Simulation summary

According to GGA-PBEsol, Lu2Nb2SiO9 (C2/m) has a ρ of 7.098 g/cc, an average nearest-neighbour interatomic distance of 1.879 Å, an a-axis lattice constant of 16.65 Å, a cell length b of 5.545 Å, a c of 7.997 Å and a lattice parameter β (conventional cell) of 116.2 °.

At the r²SCAN level, orthorhombic La3Pd4Hg4 (Immm) shows a ρ of 10.67 g/cc, an average nearest-neighbour interatomic distance of 2.849 Å, an a-axis lattice constant of 4.208 Å, a cell length b of 8.038 Å, a c of 15.13 Å and an average distance from the Hg site to its 10 nearest neighbors of 3.116 Å.

At the GGA-PBEsol level, GdRhGa (Cmcm) shows a ρ of 9.683 g/cc, an average nearest-neighbour interatomic distance of 2.707 Å, an a-axis lattice constant of 3.613 Å, a cell length b of 10.80 Å, a c of 5.800 Å and a shortest Rh nearest-neighbor distance of 2.562 Å.

According to r²SCAN, PtAgNi2Al4 (Amm2) has a ρ of 8.134 g/cc, an average nearest-neighbour interatomic distance of 2.556 Å, an a-axis lattice constant of 2.880 Å, a cell length b of 6.307 Å, a c of 11.88 Å and an average distance from the Ag site to its 8 nearest neighbors of 2.739 Å.